DFT results

Within r2SCAN, an O atom (bonded to 3 In; 2.74 Å from the defect) at an O vacancy holding two H (charge 0; as two H on metals; the missing O was bonded to 2 In and 2 Ga; nearest metals Ga at 1.6 Å, Ga at 1.9 Å, In at 2.9 Å, In at 3.4 Å and In at 3.5 Å) in In-Ga-Zn oxide (amorphous, 3:2:1 metal atomic ratio) (remark: not checked against measurements; a learned potential made the glass; includes a lasting rearrangement of the glass; with the core hole its sign may differ) is found to have an initial-state O 1s binding-energy shift (relative to its element's mean in the defect-free film) of 0.21 eV and an initial-state O 1s binding-energy shift (relative to the same atom without the defect) of 0.42 eV.
An O atom (bonded to 1 In, 2 Ga and 1 Zn; 2.90 Å from the defect) at interstitial H (charge -1; as H on metal; nearest metals In at 1.8 Å, In at 2.1 Å, Ga at 2.7 Å, Ga at 2.8 Å and In at 3.2 Å) in In-Ga-Zn oxide (amorphous, 2:3:1 metal atomic ratio) was studied in r2SCAN (remark: not checked against measurements; a learned potential made the glass; the structure isn't a minimum in HSE06; usually not the lowest form at this charge; includes a lasting rearrangement of the glass; without the cell's charged background, about 0.2 eV higher per unit of positive charge; with the core hole its sign may differ), where its initial-state O 1s binding-energy shift (relative to its element's mean in the defect-free film) equals 0.66 eV and its initial-state O 1s binding-energy shift (relative to the same atom without the defect) equals -0.01 eV.
Within r2SCAN, an O atom (bonded to 4 Zn; 2.97 Å from the defect) at interstitial H (charge -1; as a hydroxyl; nearest metals Zn at 2.4 Å, Ga at 2.4 Å, Zn at 2.4 Å, Zn at 2.7 Å and Ga at 3.1 Å) in amorphous In-Ga-Zn oxide (In:Ga:Zn = 2:1:3) (remark: not checked against measurements; a learned potential made the glass; it may ionize in a larger cell; metals trap two of the electrons, and in HSE06 such forms are almost never as stable as charge +1; without the cell's charged background, about 0.2 eV higher per unit of positive charge; with the core hole its sign may differ) is found to have an initial-state O 1s binding-energy shift (relative to its element's mean in the defect-free film) of -0.18 eV and an initial-state O 1s binding-energy shift (relative to the same atom without the defect) of -0.28 eV.
An O atom (bonded to 1 In and 2 Zn; 2.95 Å from the defect) at an O vacancy with one H 2.7 Å away (charge -1; as H on metal; the missing O was bonded to 2 In and 1 Ga; the metals nearest to the vacant site are In at 1.5 Å, Ga at 1.7 Å, In at 2.9 Å, Zn at 3.2 Å and In at 3.3 Å) in In-Ga-Zn oxide (amorphous, 3:1:1 metal atomic ratio) was studied in r2SCAN (remark: not checked against measurements; a learned potential made the glass; metals trap two of the electrons, and in HSE06 such forms are almost never as stable as charge +1; includes a lasting rearrangement of the glass; without the cell's charged background, about 0.2 eV higher per unit of positive charge; with the core hole its sign may differ), where its initial-state O 1s binding-energy shift (relative to its element's mean in the defect-free film) equals -0.56 eV and its initial-state O 1s binding-energy shift (relative to the same atom without the defect) equals 0.04 eV.
Within r2SCAN, an O atom (bonded to 2 In and 1 Zn; 3.64 Å from the defect) at an O vacancy holding one H (charge +1; as H on metal; the missing O was bonded to 2 In and 1 Ga; nearest metals In at 2.0 Å, Ga at 2.0 Å, In at 2.1 Å, Ga at 3.2 Å and Zn at 3.6 Å) in In-Ga-Zn oxide (amorphous, 2:1:2 metal atomic ratio) (remark: not checked against measurements; a learned potential made the glass; includes a lasting rearrangement of the glass; without the cell's charged background, about 0.2 eV higher per unit of positive charge; with the core hole its sign may differ) is found to have an initial-state O 1s binding-energy shift (relative to its element's mean in the defect-free film) of -0.05 eV and an initial-state O 1s binding-energy shift (relative to the same atom without the defect) of -0.33 eV.
An O atom (bonded to 4 Zn; 2.38 Å from the defect) at interstitial H (charge -1; as a hydroxyl; nearest metals Zn at 2.2 Å, Zn at 2.4 Å, Zn at 2.4 Å, Zn at 2.4 Å and Zn at 2.8 Å) in non-crystalline Ga-Zn oxide of metal composition Ga:Zn = 1:5 was studied in r2SCAN (remark: not checked against measurements; a learned potential made the glass; it may ionize in a larger cell; metals trap two of the electrons, and in HSE06 such forms are almost never as stable as charge +1; includes a lasting rearrangement of the glass; without the cell's charged background, about 0.2 eV higher per unit of positive charge; with the core hole its sign may differ), where its initial-state O 1s binding-energy shift (relative to its element's mean in the defect-free film) equals -0.19 eV and its initial-state O 1s binding-energy shift (relative to the same atom without the defect) equals -0.10 eV.
Within r2SCAN, an O atom (bonded to 2 Ga and 1 Zn; 3.20 Å from the defect) at interstitial H (charge +1; as a hydroxyl; nearest metals Zn at 2.4 Å, Ga at 2.5 Å, Ga at 2.8 Å, Ga at 2.8 Å and Ga at 2.9 Å) in non-crystalline Ga-Zn oxide of metal composition Ga:Zn = 2:1 (remark: not checked against measurements; a learned potential made the glass; includes a lasting rearrangement of the glass; without the cell's charged background, about 0.2 eV higher per unit of positive charge; with the core hole its sign may differ) is found to have an initial-state O 1s binding-energy shift (relative to its element's mean in the defect-free film) of 0.74 eV and an initial-state O 1s binding-energy shift (relative to the same atom without the defect) of -0.02 eV.
An O atom (bonded to 1 In and 2 Ga; 2.77 Å from the defect) at an O vacancy holding one H (charge -1; as H on metal; the missing O was bonded to 3 Ga; nearest metals Ga at 1.9 Å, Ga at 2.1 Å, Ga at 2.2 Å, Ga at 3.2 Å and Ga at 3.3 Å) in amorphous In-Ga oxide (In:Ga = 1:5) was studied in r2SCAN (remark: not checked against measurements; a learned potential made the glass; metals trap two of the electrons, and in HSE06 such forms are almost never as stable as charge +1; without the cell's charged background, about 0.2 eV higher per unit of positive charge; with the core hole its sign may differ), where its initial-state O 1s binding-energy shift (relative to its element's mean in the defect-free film) equals -0.08 eV and its initial-state O 1s binding-energy shift (relative to the same atom without the defect) equals -0.36 eV.
An O atom (bonded to 1 In and 3 Zn; to 3 Zn without the defect; 2.47 Å from the defect) at interstitial H (charge -1; as a hydroxyl; nearest metals In at 2.6 Å, Zn at 2.7 Å, In at 2.7 Å, Zn at 2.9 Å and Zn at 2.9 Å) in amorphous In-Zn oxide (In:Zn = 1:3) was studied in r2SCAN (remark: not checked against measurements; a learned potential made the glass; it may ionize in a larger cell; metals trap two of the electrons, and in HSE06 such forms are almost never as stable as charge +1; includes a lasting rearrangement of the glass; without the cell's charged background, about 0.2 eV higher per unit of positive charge; with the core hole its sign may differ), where its initial-state O 1s binding-energy shift (relative to its element's mean in the defect-free film) equals -0.04 eV and its initial-state O 1s binding-energy shift (relative to the same atom without the defect) equals 0.61 eV.
An O atom (bonded to 2 In, 1 Ga and 1 Zn; to 2 In and 1 Ga without the defect; 2.63 Å from the defect) at an O vacancy holding two H (charge 0; as two H on metals; the missing O was bonded to 2 In and 2 Zn; nearest metals In at 2.0 Å, Zn at 2.0 Å, Zn at 2.2 Å, In at 2.7 Å and Ga at 3.3 Å) in a-InGaZnO4 obtained at a quenching rate of 3 K ps⁻¹ was studied in r2SCAN (remark: not checked against measurements; a learned potential made the glass; with the core hole its sign may differ), where its initial-state O 1s binding-energy shift (relative to its element's mean in the defect-free film) equals 0.02 eV and its initial-state O 1s binding-energy shift (relative to the same atom without the defect) equals -0.05 eV.
An O atom (bonded to 2 Ga and 1 Zn; 3.31 Å from the defect) at interstitial H (charge -1; as H on metal; nearest metals Ga at 1.6 Å, Zn at 1.9 Å, Ga at 3.0 Å, Ga at 3.2 Å and Ga at 3.2 Å) in non-crystalline Ga-Zn oxide of metal composition Ga:Zn = 5:1 was studied in r2SCAN (remark: not checked against measurements; a learned potential made the glass; usually not the lowest form at this charge; without the cell's charged background, about 0.2 eV higher per unit of positive charge; with the core hole its sign may differ), where its initial-state O 1s binding-energy shift (relative to its element's mean in the defect-free film) equals -0.29 eV and its initial-state O 1s binding-energy shift (relative to the same atom without the defect) equals -0.15 eV.
Within r2SCAN, an O atom (bonded to 1 In, 1 Ga and 1 Zn; 3.28 Å from the defect) at an O vacancy holding one H (charge -1; as H on metal; the missing O was bonded to 1 In, 1 Ga and 2 Zn; nearest metals Ga at 2.0 Å, Zn at 2.1 Å, Zn at 2.1 Å, In at 2.5 Å and Ga at 3.3 Å) in amorphous In-Ga-Zn oxide (In:Ga:Zn = 3:1:2) (remark: not checked against measurements; a learned potential made the glass; it may ionize in a larger cell; metals trap two of the electrons, and in HSE06 such forms are almost never as stable as charge +1; without the cell's charged background, about 0.2 eV higher per unit of positive charge; with the core hole its sign may differ) is found to have an initial-state O 1s binding-energy shift (relative to its element's mean in the defect-free film) of 0.03 eV and an initial-state O 1s binding-energy shift (relative to the same atom without the defect) of -0.12 eV.